Q: What does GGA-PBEsol give for Mn2OS in P21/m (-0.8% biaxial strain in the (100) plane)?
A: The highest spin magnetic moment among all atomic sites is 3.940 μB, the strain energy E_s is 1.063 meV per atom and the mean biaxial stress (tension positive) is -1.486 GPa.